Simulation summary

FeCl2 (iron chloride) [Pnnm, no. 58] by r2SCAN+U -> density 3.31 g cm⁻³, formation energy ΔEcp relative to the most competing phases 21 meV per atom; vs experiment: FeCl2 (hexagonal, R-3m): density 3.16 g/cm³ (298 K)
Ho2Cu4Ge3Si [P4mm, no. 99] by DFT-r2SCAN -> density 8.50 g cm⁻³, formation energy ΔEcp relative to the most competing phases -1 meV per atom, electronic density of states at the Fermi level N(EF) 0.20 per eV per atom
Na2AuH6 [Fm-3m] by DFT-r2SCAN -> density 4.37 g cm⁻³, formation energy ΔEcp relative to the most competing phases 138 meV per atom, cohesive energy Ec 2.21 eV/atom, electronic density of states at the Fermi level N(EF) 0.13 per eV per atom
Na2Mo3O10 (sodium molybdenum oxide) [Fmm2, no. 42] by DFT-r2SCAN -> density 4.44 g cm⁻³, cohesive energy Ec 5.25 eV/atom
Lu(OH)3 [R3c, no. 161] by r2SCAN+D4 -> density 5.32 g cm⁻³, formation energy ΔEcp relative to the most competing phases 50 meV per atom
MnCo3Ge2 (manganese cobalt germanide) [Immm, no. 71] by DFT-r2SCAN -> density 8.92 g cm⁻³, formation energy ΔEcp relative to the most competing phases 49 meV per atom, cohesive energy Ec 4.36 eV/atom, electronic density of states at the Fermi level N(EF) 0.28 per eV per atom
RhOF3 [P42/mnm] by r2SCAN+rVV10 -> density 4.93 g cm⁻³, cohesive energy Ec 3.54 eV/atom
Ni2BeH (nickel beryllium hydride) [I-4m2, no. 119] by DFT-PBE -> density 6.63 g cm⁻³, formation energy ΔEcp relative to the most competing phases 34 meV per atom, cohesive energy Ec 4.09 eV/atom, electronic density of states at the Fermi level N(EF) 0.38 per eV per atom
MnNiP (manganese nickel phosphide) [F-43m, no. 216] by DFT-r2SCAN -> density 5.96 g cm⁻³, formation energy ΔEcp relative to the most competing phases 157 meV per atom, cohesive energy Ec 4.24 eV/atom, electronic density of states at the Fermi level N(EF) 0.26 per eV per atom
U-Pt-In compound UPtIn [P-62m, no. 189] by DFT-r2SCAN -> density 13.62 g cm⁻³, formation energy ΔEcp relative to the most competing phases -41 meV per atom, cohesive energy Ec 5.26 eV/atom, electronic density of states at the Fermi level N(EF) 1.01 per eV per atom
Ca2NBr [R-3m, no. 166] by DFT-r2SCAN -> density 3.55 g cm⁻³, formation energy ΔEcp relative to the most competing phases -126 meV per atom, cohesive energy Ec 4.21 eV/atom
CdIn4I6 (cadmium indium iodide) [P4/mnc, no. 128] by r2SCAN+rVV10 -> density 5.66 g cm⁻³, formation energy ΔEcp relative to the most competing phases 3 meV per atom, cohesive energy Ec 2.45 eV/atom
NaMnCrBr6 (sodium manganese chromium bromide) [R3, no. 146] by r2SCAN+U -> density 4.15 g cm⁻³, formation energy ΔEcp relative to the most competing phases 101 meV per atom
PrNiGe [I41md] by DFT-PBE -> density 7.25 g cm⁻³, formation energy ΔEcp relative to the most competing phases -39 meV per atom, electronic density of states at the Fermi level N(EF) 0.80 per eV per atom
CsAlI4 [I-4] by r2SCAN+rVV10 -> density 4.25 g cm⁻³, formation energy ΔEcp relative to the most competing phases -87 meV per atom, cohesive energy Ec 2.90 eV/atom
pyrite-type IrSe2 by DFT-PBE -> density 10.29 g cm⁻³, formation energy ΔEcp relative to the most competing phases 106 meV per atom, cohesive energy Ec 4.42 eV/atom, electronic density of states at the Fermi level N(EF) 0.90 per eV per atom
ScTiRh2 [Fm-3m] by DFT-r2SCAN -> density 7.94 g cm⁻³, formation energy ΔEcp relative to the most competing phases 46 meV per atom, cohesive energy Ec 5.80 eV/atom, electronic density of states at the Fermi level N(EF) 0.92 per eV per atom
Co(OH)2 [P2_12_12_1, no. 19] by r2SCAN+rVV10 -> density 3.08 g cm⁻³, cohesive energy Ec 4.12 eV/atom; vs experiment: Co(OH)2 (β, C6 type, P-3m1): density 3.81 g/cm³
Mn2VO6 (manganese vanadium oxide) [P4_2/mnm, no. 136] by r2SCAN+U -> density 4.99 g cm⁻³, formation energy ΔEcp relative to the most competing phases 16 meV per atom
CuNiBr4 (copper nickel bromide) [Pmn2_1, no. 31] by r2SCAN+U+rVV10 -> density 5.11 g cm⁻³
ferroelectric Sn2P2S6 by r2SCAN+rVV10 -> density 3.27 g cm⁻³, formation energy ΔEcp relative to the most competing phases 26 meV per atom, cohesive energy Ec 3.65 eV/atom; vs experiment: density 3.54 g/cm³ (298 K)
TaI5 (tantalum iodide) [P-1, no. 2] by rev-vdW-DF2 -> density 5.88 g cm⁻³, formation energy ΔEcp relative to the most competing phases -75 meV per atom; vs experiment: TaI5 (orthorhombic): density 5.809 g/cm³ (calculated from X-ray cell)
ScHfPt6 [P63/mmc] by DFT-PBE -> density 17.75 g cm⁻³, formation energy ΔEcp relative to the most competing phases 14 meV per atom, cohesive energy Ec 6.52 eV/atom, electronic density of states at the Fermi level N(EF) 0.67 per eV per atom
Bi8B27O36F9 [P1, no. 1] by r2SCAN+rVV10 -> density 4.22 g cm⁻³, formation energy ΔEcp relative to the most competing phases 50 meV per atom, cohesive energy Ec 6.10 eV/atom
Th-Pd-Al compound ThPd2Al3 [P6/mmm, no. 191], non-spin-polarized by DFT-PBE -> density 7.92 g cm⁻³, cohesive energy Ec 4.85 eV/atom, electronic density of states at the Fermi level N(EF) 0.35 per eV per atom
CoF2 (cobalt fluoride) [I-42d, no. 122] by r2SCAN+U -> density 2.39 g cm⁻³, formation energy ΔEcp relative to the most competing phases 251 meV per atom; vs experiment: CoF2 (P42/mnm): density 4.43 g/cm³
CuCr2O4 (copper chromium oxide) [Fd-3m, no. 227] by DFT-PBE -> density 5.26 g cm⁻³, formation energy ΔEcp relative to the most competing phases 30 meV per atom, cohesive energy Ec 5.07 eV/atom, electronic density of states at the Fermi level N(EF) 0.84 per eV per atom; vs experiment: CuCr2O4 (phase not stated): density 5.4 g/cm³ (tetragonal crystals)
Ca2SiB2O7 [P-421m] by DFT-r2SCAN -> density 3.31 g cm⁻³, formation energy ΔEcp relative to the most competing phases -1 meV per atom, cohesive energy Ec 6.50 eV/atom
CsCaBr3 (cesium calcium bromide) [Cmcm, no. 63] by r2SCAN+rVV10 -> density 3.93 g cm⁻³, formation energy ΔEcp relative to the most competing phases 10 meV per atom, cohesive energy Ec 3.73 eV/atom; vs experiment: CsCaBr3 (Pm-3m): density 3.72 g/cm³ (Eu2+-doped)
YHfTaO6 [Pc] by DFT-r2SCAN -> density 8.27 g cm⁻³, cohesive energy Ec 7.53 eV/atom
SrCuN (strontium copper nitride) [Pmmm, no. 47] by DFT-r2SCAN -> density 5.26 g cm⁻³, formation energy ΔEcp relative to the most competing phases 40 meV per atom, electronic density of states at the Fermi level N(EF) 0.047 per eV per atom
β-NiGa by r2SCAN+rVV10 -> density 9.04 g cm⁻³, formation energy ΔEcp relative to the most competing phases 31 meV per atom, cohesive energy Ec 4.35 eV/atom, electronic density of states at the Fermi level N(EF) 0.40 per eV per atom